Relaxed structures from a DFT study of Mg on Sn's site in Zn2SnO4 (P4122)

They can include metastable forms and reference structures, such as a clean host or a free molecule. Learned potentials proposed many of the starting structures, and made any amorphous part.

A periodic cell (MgO64Sn15Zn32, charge -1, net moment 1 μB), relaxed in HSE06 with forces of up to 0.11 eV/Å left:
112
Lattice="6.133 6.133 -8.6148 6.133 -6.133 -8.6148 -6.133 6.133 -8.6148" pbc="T T T"
Zn 4.751 6.132 -23.699
O 4.544 3.204 -21.638
O 4.557 6.055 -21.598
Zn 6.13 4.747 -21.544
O 7.716 3.19 -21.443
Zn 4.577 7.678 -20.475
O 2.94 4.567 -19.481
Sn 7.568 3.061 -19.389
O 6.21 4.558 -19.442
O 2.916 1.596 -19.314
O 6.191 1.568 -19.32
O 9.056 1.577 -19.292
O 2.936 7.717 -19.294
Zn 4.58 4.539 -18.285
O 1.669 0.05 -17.275
O 7.65 0.111 -17.274
O 7.724 2.94 -17.329
O 1.532 2.954 -17.318
O 1.564 6.208 -17.282
O 1.589 9.054 -17.333
O 10.709 0.085 -17.184
Zn 0.12 1.38 -17.201
Sn 9.206 1.439 -17.236
Mg 3.042 1.549 -17.236
Zn 6.104 1.52 -17.227
O 4.561 6.202 -17.183
Sn 3.062 7.558 -17.233
O 4.603 2.93 -17.141
Zn 1.538 4.546 -16.186
Zn 7.663 4.582 -16.145
O 3.236 1.571 -15.156
O 6.05 1.559 -15.15
O 9.333 1.58 -15.179
O 3.199 7.72 -15.174
Zn 4.653 0.044 -15.06
O -0.071 1.566 -15.117
Sn -1.436 3.059 -15.09
Sn 4.648 3.053 -15.105
Zn -1.389 6.135 -15.075
Zn 4.746 6.125 -15.078
O -0.08 7.708 -15.129
Sn -1.446 9.203 -15.075
O 3.196 -1.599 -14.973
O 9.323 -1.586 -14.992
O 6.026 -1.548 -15.034
O 6.044 4.55 -15.016
O -0.085 4.563 -15.024
O 3.185 4.563 -14.982
O -0.075 10.688 -15.031
Zn 1.614 1.542 -14.047
Zn 7.669 1.545 -14.019
Zn 1.551 7.679 -14.005
O 4.539 -2.942 -13.015
O -1.589 3.195 -13.03
O 4.547 3.215 -13.017
O -1.578 6.05 -12.974
O 4.551 6.065 -12.972
Sn 3.067 -1.452 -12.914
Zn 6.137 -1.395 -12.922
Sn 9.194 -1.446 -12.922
O 1.576 -0.082 -12.875
O 4.559 -0.087 -12.949
O 7.708 -0.07 -12.883
Zn -0.001 4.743 -12.935
Sn 3.065 4.695 -12.925
Zn 6.13 4.756 -12.912
O 1.566 6.06 -12.866
O 7.707 -2.918 -12.831
O 1.591 3.201 -12.832
O 7.72 3.188 -12.841
Zn 4.581 1.561 -11.864
Zn -1.618 7.682 -11.812
O 2.93 -1.597 -10.857
O -3.183 4.509 -10.887
O 2.932 4.552 -10.856
O 6.215 -1.585 -10.833
Zn 1.382 -0.003 -10.775
Zn 7.518 -0.016 -10.771
Sn 1.449 3.061 -10.778
Sn 7.572 3.059 -10.781
O 0.077 4.549 -10.825
O 6.234 4.57 -10.821
Zn 1.372 6.137 -10.764
O 6.211 -4.577 -10.709
Sn 7.604 -3.091 -10.733
O 0.073 1.576 -10.724
O 2.933 1.585 -10.675
O 6.205 1.568 -10.727
Zn -4.629 6.161 -10.698
Zn 4.602 -1.562 -9.697
Zn -1.558 4.504 -9.743
Zn 4.61 4.594 -9.701
O 1.569 0.077 -8.667
O 1.584 2.939 -8.714
O 4.556 0.078 -8.57
Zn -0.005 1.382 -8.616
Sn 3.063 1.443 -8.615
Zn 6.133 1.389 -8.62
O -1.644 6.117 -8.605
O 4.53 -3.197 -8.524
O -1.586 2.914 -8.525
O 4.543 2.934 -8.524
Zn -4.576 4.61 -7.566
Zn 1.524 4.601 -7.535
O 3.197 1.589 -6.558
O -0.075 1.578 -6.509
Sn -1.444 3.069 -6.46
O 3.197 -1.594 -6.382
Zn 1.55 1.558 -5.359
Sn 3.057 -1.448 -4.327
O 1.574 -0.084 -4.268
Zn -1.525 1.546 -3.214

A periodic cell (MgO64Sn15Zn32, charge +2), relaxed in DD-RSH-CAM with forces of up to 0.19 eV/Å left:
112
Lattice="6.133 6.133 -8.6148 6.133 -6.133 -8.6148 -6.133 6.133 -8.6148" pbc="T T T"
Zn 4.756 6.147 -23.72
O 4.493 3.191 -21.621
O 4.549 6.033 -21.624
Zn 6.118 4.748 -21.515
O 7.725 3.195 -21.444
Zn 4.596 7.625 -20.514
O 2.937 4.548 -19.485
O 6.238 4.574 -19.457
Sn 7.58 3.071 -19.398
O 6.187 1.591 -19.275
O 9.048 1.593 -19.278
O 2.969 7.777 -19.275
O 2.844 1.553 -19.193
Zn 4.626 4.613 -18.319
O 7.657 0.151 -17.268
O 1.449 3 -17.331
O 7.765 2.984 -17.342
O 1.559 6.215 -17.301
O 1.607 9.018 -17.331
O 10.738 0.153 -17.194
Sn 9.197 1.462 -17.231
Zn 6.238 1.669 -17.178
Mg 3.065 1.988 -17.231
O 4.572 6.215 -17.161
Sn 3.065 7.518 -17.231
O 4.681 2.999 -17.13
Zn 1.504 4.614 -16.142
Zn 1.499 10.067 -15.726
O 3.285 1.554 -15.27
O -0.057 1.592 -15.188
O 9.348 1.593 -15.184
O 3.162 7.776 -15.188
O 5.947 -1.48 -15.086
O 6.056 1.591 -15.148
Sn -1.45 3.071 -15.064
Sn 4.68 3.095 -15.088
Zn 4.758 6.145 -15.066
Zn -1.397 6.154 -15.072
O -0.071 7.764 -15.126
O 9.302 -1.587 -14.983
O 3.193 4.547 -14.976
O -0.108 4.575 -15.004
O 6.053 4.571 -15.022
Sn -1.512 9.19 -15.049
O -0.129 10.661 -14.986
O 3.17 -1.623 -14.921
Zn 4.734 0.137 -14.837
Zn 1.618 1.54 -14.059
Zn 7.704 1.554 -13.994
Zn 1.536 7.626 -13.948
O 4.553 -2.916 -13.018
O -1.593 3.195 -13.018
O 4.564 3.215 -13.031
O -1.593 6.049 -12.96
O 4.565 6.052 -12.977
Sn 3.069 -1.449 -12.869
Zn 6.131 -1.418 -12.898
Sn 9.183 -1.442 -12.929
O 1.589 -0.084 -12.887
O 4.555 -0.085 -12.894
O 7.7 -0.081 -12.871
Zn 0.013 4.749 -12.946
Sn 3.081 4.692 -12.918
Zn 6.132 4.714 -12.949
O 7.698 -2.917 -12.815
O 1.638 3.191 -12.842
O 7.709 3.216 -12.828
O 1.581 6.034 -12.838
Zn 4.56 7.687 -11.853
Zn 4.591 1.585 -11.821
Zn -1.621 7.674 -11.789
O 2.921 -1.594 -10.853
O -3.173 4.512 -10.926
O 0.125 4.529 -10.861
O 2.962 4.546 -10.865
Sn 7.583 -3.037 -10.758
O 6.211 -1.563 -10.825
Zn 1.395 0.02 -10.776
Zn 7.505 0.012 -10.782
Sn 1.509 3.058 -10.799
Sn 7.582 3.085 -10.777
O 6.317 4.652 -10.762
O 6.208 -4.542 -10.7
O 0.07 1.631 -10.721
O 2.943 1.585 -10.664
O 6.228 1.615 -10.714
Zn 1.374 6.147 -10.743
Zn -1.502 3.933 -10.121
Zn 4.578 -1.503 -9.694
Zn 4.622 4.62 -9.679
Zn 6.025 -4.465 -8.67
O 1.579 0.117 -8.677
O 1.594 2.953 -8.735
O -2.496 5.756 -8.673
O 4.553 0.116 -8.556
Zn 0.014 1.398 -8.608
Zn 6.116 1.398 -8.624
Sn 3.067 1.472 -8.615
O -3.661 5.765 -8.553
O 4.498 -3.149 -8.505
O -1.609 2.885 -8.515
O 4.538 2.955 -8.498
Zn 1.508 4.618 -7.554
Zn 1.554 -1.502 -7.539
O 3.186 1.584 -6.566
O -0.099 1.615 -6.518
Sn -1.452 3.086 -6.453
O 3.21 -1.593 -6.378
Zn 1.538 1.587 -5.411
Sn 3.061 -1.452 -4.364
O 1.577 -0.085 -4.338
Zn 1.395 0.137 -2.394

A periodic cell (MgO64Sn15Zn32, charge +1, net moment 1 μB), relaxed in DD-RSH-CAM with forces of up to 0.22 eV/Å left:
112
Lattice="6.133 6.133 -8.6148 6.133 -6.133 -8.6148 -6.133 6.133 -8.6148" pbc="T T T"
Zn 4.768 6.145 -23.72
O 4.535 3.207 -21.642
O 4.562 6.044 -21.62
Zn 6.132 4.746 -21.529
O 7.726 3.19 -21.43
Zn 4.59 7.652 -20.483
O 2.948 4.555 -19.498
Sn 7.577 3.065 -19.391
O 6.236 4.564 -19.445
O 2.869 1.575 -19.279
O 6.191 1.589 -19.277
O 9.053 1.593 -19.273
O 2.943 7.743 -19.28
Zn 4.611 4.574 -18.304
O 7.656 0.15 -17.261
O 1.497 2.957 -17.339
O 7.754 2.974 -17.334
O 1.564 6.204 -17.292
O 1.603 9.011 -17.339
O 10.74 0.151 -17.201
Sn 9.197 1.454 -17.231
Zn 6.208 1.656 -17.177
Mg 3.065 1.78 -17.231
O 4.565 6.204 -17.17
Sn 3.065 7.521 -17.231
O 4.633 2.957 -17.123
Zn 1.519 4.574 -16.158
Zn 1.581 10.363 -15.947
O -0.061 1.59 -15.184
O 3.261 1.575 -15.183
O 9.343 1.593 -15.189
O 3.187 7.743 -15.182
O 5.965 -1.501 -15.073
O 6.03 1.567 -15.146
Sn -1.447 3.066 -15.07
Sn 4.648 3.077 -15.086
Zn -1.394 6.15 -15.076
Zn 4.742 6.133 -15.068
O -0.083 7.736 -15.129
Sn -1.471 9.204 -15.071
O 9.329 -1.576 -14.99
O -0.106 4.565 -15.016
O 3.182 4.555 -14.964
O 6.034 4.551 -15.024
O -0.081 10.677 -15.038
O 3.208 -1.614 -14.905
Zn 4.669 0.102 -14.878
Zn 1.607 1.546 -14.041
Zn 7.682 1.543 -14.006
Zn 1.541 7.652 -13.979
O 4.558 -2.933 -13.011
O -1.596 3.19 -13.031
O 4.547 3.219 -13.016
O -1.595 6.04 -12.97
O 4.552 6.045 -12.965
Sn 3.072 -1.467 -12.868
Zn 6.141 -1.413 -12.907
Sn 9.202 -1.444 -12.936
O 1.592 -0.093 -12.877
O 4.556 -0.098 -12.888
O 7.711 -0.087 -12.882
Zn -0.002 4.745 -12.932
Sn 3.061 4.689 -12.911
Zn 6.121 4.719 -12.94
O 7.715 -2.914 -12.831
O 1.595 3.207 -12.82
O 7.705 3.2 -12.836
O 1.568 6.044 -12.842
Zn 4.577 1.58 -11.823
Zn -1.61 7.679 -11.806
Zn 4.581 7.676 -11.841
O -3.211 4.519 -10.942
O 2.934 4.558 -10.857
Sn 7.614 -3.055 -10.761
O 2.924 -1.597 -10.848
O 6.229 -1.582 -10.823
Zn 1.391 0.016 -10.771
Zn 7.521 0 -10.779
Sn 1.468 3.072 -10.777
Sn 7.576 3.073 -10.783
O 0.078 4.544 -10.809
O 6.298 4.632 -10.774
O 6.233 -4.566 -10.701
O 0.081 1.603 -10.718
O 2.928 1.6 -10.66
O 6.223 1.596 -10.722
Zn 1.362 6.145 -10.742
Zn -1.584 4.23 -9.9
Zn 4.591 -1.509 -9.699
Zn 4.615 4.619 -9.691
Zn 6.055 -4.477 -8.67
O 1.58 0.113 -8.666
O 1.587 2.955 -8.722
O -2.426 5.886 -8.684
O 4.55 0.112 -8.566
Zn 0.002 1.391 -8.611
Zn 6.127 1.391 -8.621
Sn 3.065 1.476 -8.616
O 4.508 -3.159 -8.513
O -1.605 2.878 -8.508
O 4.543 2.955 -8.511
O -3.709 5.885 -8.548
Zn 1.539 -1.508 -7.533
Zn 1.515 4.618 -7.541
O 3.202 1.599 -6.571
O -0.093 1.596 -6.511
O 3.206 -1.597 -6.384
Sn -1.445 3.073 -6.449
Zn 1.552 1.58 -5.409
Sn 3.059 -1.467 -4.364
O 1.574 -0.098 -4.344
Zn 1.461 0.102 -2.354

A periodic cell (MgO64Sn15Zn32), relaxed in DD-RSH-CAM with forces of up to 0.11 eV/Å left:
112
Lattice="6.133 6.133 -8.6148 6.133 -6.133 -8.6148 -6.133 6.133 -8.6148" pbc="T T T"
Zn 4.77 6.143 -23.721
O 4.551 3.22 -21.658
O 4.569 6.049 -21.621
Zn 6.141 4.742 -21.542
O 7.729 3.189 -21.421
Zn 4.581 7.666 -20.472
O 2.95 4.562 -19.508
Sn 7.583 3.07 -19.388
O 6.234 4.56 -19.44
O 2.915 1.614 -19.306
O 6.199 1.591 -19.284
O 9.063 1.6 -19.27
O 2.932 7.713 -19.286
Zn 4.599 4.56 -18.295
O 7.655 0.144 -17.26
O 1.514 2.949 -17.347
O 7.753 2.97 -17.333
O 1.57 6.204 -17.288
O 1.597 9.018 -17.344
O 10.74 0.144 -17.201
Sn 9.198 1.449 -17.231
Zn 6.184 1.645 -17.187
Mg 3.065 1.696 -17.231
O 4.56 6.204 -17.174
Sn 3.065 7.541 -17.231
O 4.617 2.949 -17.115
Zn 1.531 4.56 -16.166
Zn 1.616 10.57 -16.083
O 5.993 1.539 -15.163
O -0.069 1.591 -15.178
O 3.215 1.614 -15.156
O 9.333 1.599 -15.192
O 3.197 7.713 -15.176
O 5.966 -1.526 -15.082
Zn 4.55 0.041 -15.057
Sn -1.453 3.07 -15.074
Sn 4.637 3.064 -15.076
Zn -1.392 6.148 -15.073
Zn 4.734 6.121 -15.067
O -0.084 7.725 -15.129
Sn -1.445 9.212 -15.088
O -0.064 10.69 -15.063
O 9.341 -1.576 -14.998
O 6.029 4.541 -15.008
O -0.104 4.56 -15.022
O 3.18 4.562 -14.953
O 3.198 -1.654 -14.896
Zn 7.645 1.537 -14.027
Zn 1.594 1.552 -14.027
Zn 1.548 7.666 -13.99
O 4.563 -2.945 -13.003
O -1.599 3.189 -13.041
O 4.538 3.226 -13.004
O -1.59 6.037 -12.973
Sn 3.077 -1.464 -12.877
Zn 6.135 -1.384 -12.944
Sn 9.206 -1.436 -12.943
O 1.587 -0.096 -12.874
O 4.546 -0.094 -12.948
O 7.713 -0.086 -12.897
Zn -0.011 4.742 -12.919
Sn 3.056 4.697 -12.903
Zn 6.128 4.749 -12.903
O 4.55 6.047 -12.95
O 7.725 -2.908 -12.843
O 1.579 3.22 -12.804
O 7.699 3.188 -12.845
O 1.561 6.05 -12.841
Zn 4.569 1.559 -11.851
Zn -1.597 7.686 -11.821
O 2.932 -1.595 -10.851
O -3.2 4.48 -10.95
Sn 7.627 -3.069 -10.772
O 6.233 -1.592 -10.839
Zn 1.389 0.015 -10.773
Zn 7.528 -0.012 -10.78
Sn 1.442 3.079 -10.759
Sn 7.579 3.05 -10.787
O 0.061 4.557 -10.783
O 2.922 4.557 -10.849
O 6.297 4.607 -10.765
Zn -4.553 6.174 -10.79
O 6.27 -4.594 -10.685
O 0.081 1.592 -10.718
O 2.919 1.606 -10.662
O 6.216 1.578 -10.732
Zn 1.36 6.142 -10.741
Zn -1.619 4.437 -9.764
Zn 4.605 -1.512 -9.704
Zn 4.617 4.613 -9.697
Zn 6.079 -4.488 -8.66
O 1.577 0.111 -8.663
O 1.588 2.948 -8.712
O 4.553 0.111 -8.569
Zn -0.008 1.394 -8.611
Zn 6.139 1.394 -8.622
Sn 3.065 1.469 -8.616
O -3.803 5.921 -8.635
O -2.333 5.921 -8.597
O 4.51 -3.163 -8.514
O -1.6 2.884 -8.503
O 4.543 2.949 -8.52
Zn 1.525 -1.512 -7.528
Zn 1.512 4.613 -7.535
O 3.212 1.606 -6.571
O -0.086 1.577 -6.5
O 3.197 -1.595 -6.381
Sn -1.448 3.05 -6.446
Zn 1.561 1.559 -5.381
Sn 3.052 -1.465 -4.354
O 1.584 -0.095 -4.284
Zn -1.515 1.538 -3.205

A periodic cell (MgO64Sn15Zn32, charge -1, net moment 1 μB), relaxed in DD-RSH-CAM with forces of up to 0.18 eV/Å left:
112
Lattice="6.133 6.133 -8.6148 6.133 -6.133 -8.6148 -6.133 6.133 -8.6148" pbc="T T T"
Zn 4.748 6.133 -23.704
O 4.542 3.202 -21.652
O 4.555 6.037 -21.601
Zn 6.133 4.734 -21.549
O 7.727 3.19 -21.444
Zn 4.587 7.668 -20.481
O 2.94 4.559 -19.497
Sn 7.593 3.067 -19.403
O 6.233 4.552 -19.443
O 2.915 1.6 -19.313
O 6.215 1.585 -19.311
O 9.06 1.588 -19.284
O 2.939 7.717 -19.29
Zn 4.585 4.538 -18.291
O 1.641 0.068 -17.28
O 7.668 0.141 -17.274
O 1.533 2.967 -17.336
O 7.756 2.965 -17.348
O 1.569 6.223 -17.285
O 1.596 9.051 -17.348
O 10.699 0.091 -17.183
Zn 0.113 1.394 -17.207
Mg 3.022 1.548 -17.234
Sn 9.221 1.455 -17.239
Zn 6.161 1.605 -17.206
O 4.552 6.213 -17.185
Sn 3.058 7.566 -17.238
O 4.608 2.928 -17.127
Zn 1.529 4.551 -16.189
O 3.243 1.565 -15.159
O 9.333 1.592 -15.191
O 3.205 7.725 -15.189
O -0.087 1.575 -15.111
O 6.039 1.573 -15.148
Sn -1.447 3.061 -15.091
Sn 4.632 3.053 -15.1
Zn -1.399 6.135 -15.077
Zn 4.736 6.121 -15.08
O -0.094 7.71 -15.131
Sn -1.452 9.198 -15.083
O 3.204 -1.597 -14.974
O 9.329 -1.595 -14.984
Zn 4.666 0.047 -15.04
O 6.028 4.541 -15.025
O -0.102 4.559 -15.025
O 3.183 4.557 -14.975
O -0.092 10.681 -15.034
Zn 1.608 1.538 -14.051
Zn 7.671 1.542 -14.017
Zn 1.549 7.673 -14.011
O 4.536 -2.943 -13.034
O -1.596 3.195 -13.039
O 4.539 3.211 -13.026
O -1.581 6.038 -12.972
O 4.547 6.048 -12.974
Sn 3.069 -1.462 -12.926
Sn 9.197 -1.456 -12.927
Zn 6.141 -1.412 -12.923
O 1.585 -0.098 -12.88
O 4.556 -0.104 -12.949
O 7.716 -0.088 -12.89
Zn 0.001 4.736 -12.938
Sn 3.066 4.683 -12.928
Zn 6.13 4.743 -12.916
O 1.576 6.046 -12.866
O 7.72 -2.918 -12.827
O 1.596 3.203 -12.823
O 7.73 3.187 -12.832
Zn 4.586 1.555 -11.861
Zn -1.608 7.68 -11.805
O 2.938 -1.599 -10.881
O -3.19 4.495 -10.902
O 2.933 4.548 -10.873
O 6.234 -1.588 -10.838
Zn 1.396 -0.003 -10.78
Zn 7.531 -0.02 -10.775
Sn 1.465 3.064 -10.781
Sn 7.58 3.051 -10.782
O 0.097 4.543 -10.828
O 6.244 4.553 -10.827
Zn 1.378 6.14 -10.758
O 6.224 -4.566 -10.722
Sn 7.612 -3.092 -10.74
O 0.094 1.583 -10.729
O 2.932 1.591 -10.667
O 6.222 1.568 -10.732
Zn -4.629 6.158 -10.692
Zn -1.556 4.442 -9.782
Zn 4.612 -1.557 -9.701
Zn 4.614 4.597 -9.704
O 1.578 0.099 -8.668
O 1.595 2.941 -8.728
O 4.551 0.093 -8.575
Zn -0.004 1.387 -8.619
Zn 6.133 1.399 -8.623
Sn 3.068 1.457 -8.616
O -1.678 6.054 -8.599
O 4.533 -3.193 -8.514
O -1.587 2.894 -8.519
O 4.542 2.934 -8.519
Zn -4.585 4.624 -7.576
Zn 1.534 -1.533 -7.527
Zn 1.528 4.613 -7.542
O 3.199 1.593 -6.57
O -0.093 1.582 -6.511
Sn -1.451 3.076 -6.467
O 3.2 -1.595 -6.371
O -0.111 4.573 -6.423
Zn 1.545 1.552 -5.362
Sn 3.061 -1.454 -4.33
O 1.58 -0.103 -4.277
Zn -1.518 1.544 -3.22

A periodic cell (MgO64Sn15Zn32, charge -2), relaxed in DD-RSH-CAM with forces of up to 0.16 eV/Å left:
112
Lattice="6.133 6.133 -8.6148 6.133 -6.133 -8.6148 -6.133 6.133 -8.6148" pbc="T T T"
Zn 4.741 6.137 -23.7
O 4.537 3.207 -21.648
O 4.548 6.041 -21.589
Zn 6.132 4.74 -21.54
O 7.728 3.201 -21.434
O 2.943 4.562 -19.489
O 6.232 1.582 -19.373
Sn 7.583 3.069 -19.385
O 6.23 4.562 -19.441
O 2.909 1.583 -19.321
O 9.065 1.598 -19.283
O 2.934 7.72 -19.284
Zn 4.587 4.536 -18.273
O 1.558 0.062 -17.289
O 7.713 0.108 -17.292
Zn 6.026 1.397 -17.27
O 7.743 2.947 -17.349
O 1.534 2.951 -17.331
O 1.577 6.228 -17.278
O 1.589 9.049 -17.341
O 4.574 0.061 -17.177
O 10.685 0.108 -17.173
Zn 0.106 1.397 -17.194
Mg 3.067 1.426 -17.233
Sn 9.2 1.463 -17.231
O 4.555 6.229 -17.186
Sn 3.065 7.58 -17.234
O 4.598 2.951 -17.134
Zn 1.545 4.535 -16.191
Zn 7.653 4.572 -16.149
Zn 4.655 0.025 -15.163
O 9.332 1.597 -15.18
O 3.2 7.721 -15.184
O -0.1 1.582 -15.093
O 3.222 1.582 -15.145
O 6.049 1.578 -15.12
Sn 4.643 3.035 -15.128
Sn -1.451 3.067 -15.082
Zn -1.401 6.135 -15.073
Zn 4.733 6.115 -15.08
O -0.096 7.716 -15.126
Sn -1.456 9.204 -15.073
O 9.323 -1.592 -14.975
O 6.027 4.544 -15.018
O -0.099 4.562 -15.023
O 3.189 4.56 -14.973
O -0.097 10.682 -15.022
Zn 1.607 1.546 -14.048
Zn 7.658 1.55 -14.013
Zn 1.549 7.682 -13.998
O 4.532 -2.939 -13.03
O 4.554 -0.104 -12.962
O -1.596 3.202 -13.032
O 4.543 3.217 -13.037
O -1.583 6.04 -12.975
O 4.544 6.047 -12.971
Sn 3.07 -1.453 -12.926
Sn 9.193 -1.456 -12.915
Zn 6.137 -1.397 -12.926
O 1.583 -0.094 -12.875
O 7.72 -0.084 -12.88
Zn 0 4.74 -12.924
Sn 3.068 4.676 -12.929
Zn 6.128 4.735 -12.923
O 1.584 6.043 -12.876
O 7.721 -2.917 -12.815
O 1.594 3.206 -12.82
O 7.733 3.195 -12.819
Zn -1.548 1.549 -11.853
Zn 4.592 1.557 -11.886
Zn -1.608 7.681 -11.802
O 2.937 -1.591 -10.875
O -3.185 4.512 -10.883
O 2.943 4.543 -10.872
O 6.237 -1.588 -10.831
Zn 1.4 0.001 -10.777
Zn 7.532 -0.017 -10.769
Sn 1.457 3.074 -10.78
Sn 7.586 3.067 -10.774
O 0.094 4.549 -10.827
O 6.23 4.55 -10.83
Zn 1.391 6.136 -10.765
O 6.216 -4.554 -10.731
Sn 7.623 -3.095 -10.724
O 0.097 1.584 -10.724
O 2.936 1.597 -10.667
O 6.224 1.576 -10.731
Zn 4.612 -1.56 -9.701
Zn -1.549 4.633 -9.656
Zn 4.612 4.614 -9.69
O 1.58 0.097 -8.662
O 1.595 2.936 -8.728
O 4.552 0.097 -8.572
Zn -0.005 1.399 -8.616
Zn 6.137 1.399 -8.62
Sn 3.067 1.456 -8.617
O 4.523 -3.185 -8.503
O -1.591 2.914 -8.507
O 4.538 2.936 -8.509
Zn -4.587 4.634 -7.578
Zn 1.522 4.614 -7.545
O 3.195 1.596 -6.568
O -0.094 1.577 -6.505
Sn -1.454 3.069 -6.46
O 3.195 -1.591 -6.359
O -2.95 4.513 -6.352
O -0.097 4.551 -6.405
Zn 1.538 1.556 -5.35
Sn 3.061 -1.452 -4.307
O 1.577 -0.104 -4.274
Zn -1.527 1.549 -3.222
Zn 1.476 0.025 -2.073

A periodic cell (MgO64Sn15Zn32, charge -1, net moment 1 μB), relaxed in DD-RSH-CAM with forces of up to 0.13 eV/Å left:
112
Lattice="6.133 6.133 -8.6148 6.133 -6.133 -8.6148 -6.133 6.133 -8.6148" pbc="T T T"
Zn 4.74 6.133 -23.699
O 4.538 3.204 -21.647
O 4.549 6.038 -21.595
Zn 6.129 4.738 -21.546
O 7.725 3.193 -21.442
Zn 4.583 7.669 -20.476
O 2.938 4.56 -19.491
Sn 7.585 3.067 -19.399
O 6.229 4.554 -19.441
O 2.911 1.598 -19.31
O 6.209 1.579 -19.31
O 9.055 1.59 -19.282
O 2.935 7.719 -19.284
Zn 4.582 4.54 -18.287
O 1.627 0.068 -17.278
O 7.662 0.135 -17.271
O 1.529 2.969 -17.333
O 7.75 2.961 -17.345
O 1.568 6.226 -17.281
O 1.593 9.051 -17.343
O 10.691 0.094 -17.178
Zn 0.114 1.38 -17.199
Mg 3.016 1.546 -17.235
Sn 9.217 1.453 -17.237
Zn 6.156 1.596 -17.202
O 4.551 6.216 -17.181
Sn 3.058 7.57 -17.233
O 4.604 2.926 -17.129
Zn 1.53 4.552 -16.187
Zn 7.663 4.598 -16.141
O 3.25 1.557 -15.163
O 9.334 1.592 -15.187
O 3.2 7.727 -15.184
O -0.092 1.577 -15.107
O 6.044 1.575 -15.139
Sn -1.445 3.064 -15.085
Sn 4.633 3.052 -15.104
Zn -1.403 6.135 -15.074
Zn 4.735 6.124 -15.077
O -0.098 7.712 -15.128
Sn -1.457 9.202 -15.077
O 3.206 -1.593 -14.976
O 6.019 -1.558 -15.033
O 9.325 -1.592 -14.977
Zn 4.681 0.053 -15.017
O 6.025 4.544 -15.021
O -0.102 4.561 -15.024
O 3.183 4.554 -14.973
O -0.095 10.681 -15.028
Zn 1.609 1.536 -14.056
Zn 7.675 1.541 -14.01
Zn 1.544 7.673 -14.008
O 4.53 -2.944 -13.032
O -1.599 3.195 -13.035
O 4.538 3.209 -13.027
O -1.584 6.037 -12.97
O 4.544 6.049 -12.973
Sn 3.067 -1.459 -12.925
Sn 9.192 -1.459 -12.921
Zn 6.139 -1.419 -12.912
O 1.584 -0.097 -12.879
O 4.557 -0.104 -12.94
O 7.713 -0.09 -12.882
Zn -0.002 4.735 -12.939
Sn 3.065 4.681 -12.927
Zn 6.128 4.743 -12.914
O 1.574 6.044 -12.866
O 7.715 -2.92 -12.824
O 1.598 3.199 -12.823
O 7.727 3.187 -12.828
Zn 4.586 1.558 -11.856
Zn -1.614 7.679 -11.805
O 2.932 -1.599 -10.878
O -3.191 4.5 -10.9
O 2.931 4.546 -10.872
O 6.227 -1.587 -10.829
Zn 1.396 -0.003 -10.777
Zn 7.527 -0.021 -10.77
Sn 1.464 3.061 -10.78
Sn 7.58 3.057 -10.777
O 0.097 4.544 -10.832
O 6.239 4.552 -10.825
Zn 1.382 6.14 -10.759
O 6.221 -4.563 -10.72
Sn 7.608 -3.09 -10.735
O 0.092 1.582 -10.727
O 2.932 1.591 -10.663
O 6.222 1.571 -10.727
Zn -4.639 6.158 -10.687
Zn -1.554 4.447 -9.783
Zn 4.605 -1.557 -9.695
Zn 4.611 4.601 -9.699
O 1.575 0.099 -8.666
O 1.593 2.942 -8.727
O 4.547 0.094 -8.571
Zn -0.006 1.39 -8.617
Zn 6.13 1.399 -8.619
Sn 3.066 1.458 -8.613
O -1.636 6.075 -8.618
O 4.522 -3.19 -8.508
O -1.587 2.902 -8.517
O 4.539 2.936 -8.514
Zn -4.59 4.626 -7.575
Zn 1.527 4.611 -7.537
O 3.197 1.594 -6.568
O -0.094 1.584 -6.509
Sn -1.454 3.073 -6.466
O 3.196 -1.596 -6.366
Zn 1.544 1.552 -5.359
Sn 3.059 -1.454 -4.324
O 1.577 -0.103 -4.271
Zn -1.522 1.543 -3.216
